DFT results

Within r²SCAN+rVV10, a free-standing HfO2 slab (parent phase: monoclinic P21/c, orientation: (011), cation layers: 4) (clean slab) (remark: not checked against measurements) is found to have a surface stress along the cell's 5.09 Å edge (positive if tensile) of -2.35 N/m, a surface stress perpendicular to the cell's 5.09 Å edge (positive if tensile) of 1.57 N/m and a magnitude of the shear surface stress along the cell's 5.09 Å edge of 0.53 N/m.